Simulation summary

reaction of H3O⁺(aq) with the low-k SiOCH model cluster Si(CH3)2(OH)-OSiH3 that hydrolyzes the Si–O bond, explicit solvation by 3 further H2O, 1 mol dm⁻³ etchant, by an associative mechanism; PBE0-D3(BJ)/SMD//B3LYP-D4 (remark: this method missed its lab check; probably too high, as the hydronium must stay beside the bond); Gibbs energy of activation at 25 °C taken as the largest increase from the reactants or any preceding minimum: 103.3 kJ/mol; log10 of the per-bond transition state theory rate in s⁻¹ at 25 °C in 1 M etchant: -5.3
In–Sb oxidation by H2O2(aq) in InSb modeled as the In(OH)2(H2O)-SbH2 cluster, microsolvated by 3 additional H2O, etchant at 1 M, multistep oxidative route, not the lowest identified; LC-ωPBE-D3(BJ)/SMD//B3LYP-D4 (remark: this method missed its lab check; the metal has fewer neighbors than in many solids, so may react far more easily than its film; the metal may hold too few waters; ωB97M-V's barriers on metals are below measured ones); Gibbs energy of activation at 25 °C taken as the largest increase from the reactants or any preceding minimum: 139.5 kJ/mol
cleavage of the Si–O bond by H2SO4 in water for the Si(OSiH3)2F-OSiH3 cluster model of SiO2, 1 M pre-complexed etchant, +3 explicit H2O, associative route; ωB97M-V/SMD//B3LYP-D4 (remark: this method missed its lab check); Gibbs energy of activation at 25 °C taken as the largest increase from the reactants or any preceding minimum: 75.4 kJ/mol; lg(k/s⁻¹) per bond from Eyring theory at 25 °C and c(preassociated etchant) = 1 mol/L: -0.4
neutral hydrolysis of the B–O bond of the borosilicate glass model cluster B(OH)F–OSi(OH)3 in water, associative pathway in pure water, 3 extra explicit H2O; LC-ωPBE-D3(BJ)/SMD//B3LYP-D4 (remark: this method missed its lab check); Gibbs energy of activation at 25 °C taken as the largest increase from the reactants or any preceding minimum: 33.4 kJ/mol; log10 of the Eyring rate constant per bond (s⁻¹) in pure water at 25 °C: 6.9
aqueous cleavage of the Sb-O bond of Sb(OH)2-OSb(OH)2 (a cluster model of the native oxide of a III-V compound of Sb) by F⁻, plus 3 explicit H2O, etchant conc. 1 M, proceeding associatively on a path other than the lowest found; ωB97M-V/C-PCM//B3LYP-D4 (remark: this method missed its lab check; rough, as a constrained structure stands in for a saddle); Gibbs energy of activation at 25 °C taken as the largest increase from the reactants or any preceding minimum: 49.7 kJ/mol
Si–Si bond cleavage by aqueous OH⁻ at the (111)-like Si(OH)-Si corner site of the H-terminated Si10 cage cluster, reactants plus 3 explicit H2O, etchant conc. 1 M, direct non-adduct route; ωB97M-V/SMD//B3LYP-D4 (remark: this method missed its lab check; a lower path may exist); Gibbs energy of activation at 25 °C taken as the largest increase from the reactants or any preceding minimum: 80.5 kJ/mol; log10 of the per-bond transition state theory rate in s⁻¹ at 25 °C in 1 M etchant: -1.3; common logarithm of the per-bond second-order rate constant k2 in L mol⁻¹ s⁻¹ (Eyring theory, 25 °C, infinite dilution): 1.9
the aqueous cleavage of the Si-N bond of Si(NH2)3-NHSiH3 (a cluster model of silicon nitride) by HF with acetic acid, 3 further explicit waters, etchant at 1 mol/L, its parts already together, associative path; LC-ωPBE-D3(BJ)/SMD//B3LYP-D4 (remark: this method missed its lab check; probably overstates the barrier, as another protonated group would leave first; ωB97M-V's Si-N barriers are far below those from measured etch rates); Gibbs energy of activation at 25 °C taken as the largest increase from the reactants or any preceding minimum: 35.4 kJ/mol; lg(k/s⁻¹) per bond from Eyring theory at 25 °C and c(preassociated etchant) = 1 mol/L: 6.6
aqueous cleavage of the Si-O bond of Si(OSiH3)2(SiH3)-OSiH3 (a cluster model of silicon's native oxide) by HF with H3O⁺, 1 M pre-complexed etchant, +3 explicit H2O, associative route; LC-ωPBE-D3(BJ)/SMD//B3LYP-D4 (remark: this method missed its lab check); Gibbs energy of activation at 25 °C taken as the largest increase from the reactants or any preceding minimum: 64.9 kJ/mol; lg(k/s⁻¹) per bond from Eyring theory at 25 °C and c(preassociated etchant) = 1 mol/L: 1.4
aqueous SiCl(OH)2-Cl + H2O reaction (Si–Cl cleavage assisted by HF), explicit solvation by 3 further H2O, 1 mol dm⁻³ etchant, by an associative mechanism; ωB97M-V/SMD//B3LYP-D4 (remark: this method missed its lab check); Gibbs energy of activation at 25 °C taken as the largest increase from the reactants or any preceding minimum: 44.8 kJ/mol; log10 of the per-bond transition state theory rate in s⁻¹ at 25 °C in 1 M etchant: 5.0; common logarithm of the per-bond second-order rate constant k2 in L mol⁻¹ s⁻¹ (Eyring theory, 25 °C, infinite dilution): 5.0
the aqueous cleavage of the Si-N bond of Si(NHSiH3)2(OH)-NHSiH3 (a cluster model of silicon nitride) by water (helped by NH4⁺), 3 further explicit waters, etchant at 1 mol/L, associative path; ωB97M-V/SMD//B3LYP-D4 (remark: this method missed its lab check; ωB97M-V's Si-N barriers are far below those from measured etch rates); Gibbs energy of activation at 25 °C taken as the largest increase from the reactants or any preceding minimum: 84.9 kJ/mol; log10 of the per-bond transition state theory rate in s⁻¹ at 25 °C in 1 M etchant: -2.1; common logarithm of the per-bond second-order rate constant k2 in L mol⁻¹ s⁻¹ (Eyring theory, 25 °C, infinite dilution): -2.1
neutral Si–O bond hydrolysis in Si(OH)3–OSi(OH)3 (SiO2 cluster model) in water, 1 further explicit water, in pure water, associative path; DLPNO-CCSD(T)/CBS//B3LYP-D4 plus ωB97M-V/SMD solvation (remark: this method missed its lab check); Gibbs energy of activation at 25 °C taken as the largest increase from the reactants or any preceding minimum: 117.2 kJ/mol; log10 of the Eyring rate constant per bond (s⁻¹) in pure water at 25 °C: -7.7
aqueous cleavage of the Ge-S bond of Ge(OH)3-SGeH3 (a cluster model of sulfur-passivated germanium) by HCl, 3 extra explicit H2O, preassociated etchant at 1 mol/L, alternative to the lowest path found, direct route, no adduct; r2SCAN-D4/SMD//B3LYP-D4 (remark: this method missed its lab check); Gibbs energy of activation at 25 °C taken as the largest increase from the reactants or any preceding minimum: 69.6 kJ/mol
Si-O bond-breaking step for hydridosilsesquioxane (cluster model SiH3-OSiH3) reacting with the HF/H3O⁺ pair in water, 3 additional explicit water molecules, 1 M preassociated etchant, alternative associative pathway, not the lowest path found; ωB97M-V/C-PCM//B3LYP-D4 (remark: this method missed its lab check; rough, as a constrained structure stands in for a saddle); Gibbs energy of activation at 25 °C taken as the largest increase from the reactants or any preceding minimum: 69.7 kJ/mol
cleavage by aqueous HF of the Nb–N bond in a NbO(OH)2-NHNbO(OH)2 cluster modeling the oxidized surface of niobium nitride, with 3 extra explicit water molecules and 1 M etchant, route where the new group first attaches to the metal; LC-ωPBE-D3(BJ)/SMD//B3LYP-D4 (remark: this method missed its lab check; the metal has fewer neighbors than in many solids, so may react far more easily than its film; the metal may hold too few waters; ωB97M-V's barriers on metals are below measured ones; forms with a further bridge, which can be much lower, were left out); Gibbs energy of activation at 25 °C taken as the largest increase from the reactants or any preceding minimum: 43.6 kJ/mol; log10 of the per-bond transition state theory rate in s⁻¹ at 25 °C in 1 M etchant: 5.2
aqueous-phase scission of the silicon–oxygen bond in Si(OSiH3)2(OH)-OH (a molecular model for SiO2) by the F⁻ ion, explicit solvation by 3 further H2O, 1 mol dm⁻³ etchant, by an associative mechanism; DLPNO-CCSD(T)/CBS//B3LYP-D4 plus ωB97M-V/SMD solvation (remark: this method missed its lab check); Gibbs energy of activation at 25 °C taken as the largest increase from the reactants or any preceding minimum: 95.1 kJ/mol; log10 of the per-bond transition state theory rate in s⁻¹ at 25 °C in 1 M etchant: -3.9
the aqueous cleavage of the Si-N bond of Si(NHSiH3)2(NH2)-NH2 (a cluster model of silicon nitride) by water, 3 further explicit waters, in pure water, an alternative to the lowest path found, associative path; ωB97M-V/C-PCM//B3LYP-D4 (remark: this method missed its lab check; ωB97M-V's Si-N barriers are far below those from measured etch rates); Gibbs energy of activation at 25 °C taken as the largest increase from the reactants or any preceding minimum: 85.4 kJ/mol